Calculated properties

1. rhombohedral Mg2Zn5O7 (space group R3m, No. 160): MACE-MPA-0+D3(BJ) (machine-learned potential) lowest zone-center optical phonon frequency (negative if imaginary) 44.53 cm^-1
2. cubic AgCo3 (space group Pm-3m, No. 221): MACE-MPA-0 (machine-learned potential) lowest zone-center optical phonon frequency (negative if imaginary) 71.12 cm^-1
3. cubic MoRu2Al (space group Fm-3m, No. 225), pressure: 3 GPa: PET-OMat-S (machine-learned potential) lowest zone-center optical phonon frequency (negative if imaginary) 179.8 cm^-1
4. TaW3Ge2Si6 (space group Cm): PET-MAD-S 1.6 (machine-learned potential) lowest zone-center optical phonon frequency (negative if imaginary) 108.8 cm^-1
5. hcp Al (space group P63/mmc), -2.4% biaxial strain in the (0001) plane, other dimensions held: SevenNet-l3i5 (machine-learned potential) lowest zone-center optical phonon frequency (negative if imaginary) 136.8 cm^-1
6. α-quartz SiO2, (0001) in-plane biaxial strain of +2.4%: DFT-PBEsol lowest zone-center optical phonon frequency (negative if imaginary) 105.4 cm^-1, mean clamped-ion dielectric constant 2.421, direction-averaged n(0) 1.556, linear birefringence (e-ray index minus o-ray index) 0.002 [experimental value: unstrained SiO2 (quartz, P3121): refractive index 1.5442 (at 589 nm, 293 K), size of the birefringence 0.009 (approximate value); unstrained SiO2 (α-quartz, P3121): electronic permittivity 2.4]
7. rhombohedral Pb2SSe (space group R-3m, No. 166): revPBE lowest zone-center optical phonon frequency (negative if imaginary) 32.63 cm^-1
8. trigonal Ga2NP (space group P3m1, No. 156): DFT (LDA) lowest zone-center optical phonon frequency (negative if imaginary) 88.63 cm^-1